{"compound": "hexagonal PbCdSSe", "space_group": "P6_3mc, #186", "method": "DFT-PBE", "enthalpy of formation [eV atom⁻¹]": -0.49}
{"compound": "tetragonal Hf4N3", "space_group": "I4/mmm, #139", "method": "DFT-PBEsol", "enthalpy of formation [eV atom⁻¹]": -1.62}
{"compound": "tetragonal PbSi2Ge3", "space_group": "I-4m2, #119", "method": "DFT-PBE", "remark": "doubtful", "electronic DOS in a window of about ±0.2 eV centered on the Fermi energy [states/eV per atom]": 0.080}
{"compound": "Ru2CuAl", "space_group": "Pmn21", "method": "DFT-PBEsol", "electronic DOS in a window of about ±0.4 eV centered on the Fermi energy [states/eV per atom]": 0.947}
{"compound": "fluorite-type PtAl2", "method": "DFT-r2SCAN", "electronic DOS in a window of about ±0.4 eV centered on the Fermi energy [states/eV per atom]": 0.376}
{"compound": "ZrTiSi4", "space_group": "F222", "system": "(110) surface, 8.6 Å film", "method": "DFT (LDA)", "electronic DOS in a window of about ±0.2 eV centered on the Fermi energy [states/eV per atom]": 0.653}
{"compound": "trigonal ordered GaTe0.5Se0.5", "space_group": "P3m1, #156", "system": "2D sheet, N = 4 layers", "method": "PBEsol+D3(BJ)", "remark": "doubtful", "electron affinity [eV]": 3.81}
{"compound": "monoclinic AgInI4", "space_group": "P2/m, #10", "method": "PBE+D3(BJ)", "remark": "without LO-TO splitting", "highest-frequency Γ mode without LO–TO splitting [1/cm]": 151}
{"compound": "hexagonal ordered Rb0.5K0.5Sr3", "space_group": "P-6m2, #187", "method": "PET-OMat-S (machine-learned potential)", "volume [Å^3/atom]": 59.6}
{"compound": "orthorhombic Fe4Ni(010) slab", "space_group": "Fmmm, #69", "system": "d_slab = 4.0 Å", "method": "DFT-PBEsol", "net magnetization [μB per atom]": 2.34}
{"compound": "orthorhombic RuRhCoAl3(010) slab", "space_group": "Amm2, #38", "system": "d_slab = 6.2 Å", "method": "DFT (LDA)", "electronic DOS in a window of about ±0.2 eV centered on the Fermi energy [states/eV per atom]": 0.812}
{"compound": "rhombohedral ordered Sc0.5In0.5N(10-10) slab", "space_group": "R-3m, #166", "system": "d_slab = 4.7 Å", "method": "DFT-PBEsol", "mean nearest-neighbour distance [Å]": 2.095, "film thickness t from the outermost nuclear positions [Å]": 4.988, "minimum distance between any two atoms [Å]": 1.976}
{"compound": "Si6C3SnGe2", "space_group": "Cm", "system": "(010) surface, 5.4 Å film", "method": "r2SCAN+SOC", "vacuum work function [eV]": 5.31}
{"compound": "Ti2Ni2GePt", "space_group": "Pmn21", "method": "SevenNet-l3i5 (machine-learned potential)", "remark": "doubtful: it relaxed to a cell whose proportions differ from the given one's by over 8%", "isotropic shear modulus μ (Hill approximation) [GPa]": 32.53, "VRH-averaged elastic modulus E [GPa]": 91.18, "maximum zone-centre vibrational frequency of the computational cell [1/cm]": 273.8, "ν_VRH": 0.401, "aggregate compressional wave velocity V_P [km s⁻¹]": 4.607, "S-wave velocity of the polycrystalline material [km s⁻¹]": 1.871}
{"compound": "rhombohedral ordered CoGe0.25Si0.75", "space_group": "R3, #146", "system": "neutral cobalt-on-germanium antisite (Co_Ge), 32-atom simulation cell", "method": "DFT-PBEsol", "avg. 1NN radial relaxation around the defect (+ outward, − inward) [Å]": -0.026, "maximum host-atom displacement [Å]": 0.092}
{"compound": "Ga3AlP3As", "space_group": "Cm", "system": "(010) surface, 3.9 Å film", "method": "DFT (LDA)", "calculated E_g^dir [eV]": 1.967}
{"compound": "trigonal MnZnSe2(10-10) slab", "space_group": "P-3m1, #164", "system": "d_slab = 13.0 Å", "method": "MACE-MPA-0 (machine-learned potential)", "specific surface energy [J/m²]": 0.29}
{"compound": "trigonal MgZn4CdO6", "space_group": "P3m1, #156", "method": "AM05", "remark": "doubtful: it includes the strain energy of another functional's geometry", "enthalpy of formation [eV atom⁻¹]": -1.56}
{"compound": "tetragonal ordered Hf0.5Ti0.5C(110) slab", "space_group": "P4/mmm, #123", "system": "d_slab = 6.7 Å", "method": "DFT-PBE", "vacuum work function [eV]": 4.08}
{"compound": "PtPd", "system": "(100) slab, film thickness ~9 Å, {111}-oriented with respect to the parent cubic axes, Au in place of the outermost Pd", "method": "DFT-PBE", "vacuum work function [eV]": 5.54}
{"compound": "Cd2SSe", "space_group": "P3m1", "system": "neutral Se vacancy (site 2 of 2), 32-atom cell, from the pure elements", "method": "DFT-PBEsol", "formation energy E_f [eV]": 2.71}
{"compound": "rhombohedral Zr2VZn3", "space_group": "R-3m, #166", "method": "PET-OMat-S (machine-learned potential)", "enthalpy of formation [eV atom⁻¹]": -0.16}
{"compound": "hexagonal MoB2(10-10) slab", "space_group": "P6_3/mmc, #194", "system": "d_slab = 5.0 Å", "method": "DFT-PBEsol", "vacuum work function [eV]": 4.56}
{"compound": "orthorhombic SnO", "space_group": "Pmn2_1, #31", "experiment": "SnO (P4/nmm): band gap 0.7 eV (indirect, optical absorption)", "method": "DFT-HSE06", "calculated energy band gap [eV]": 2.15}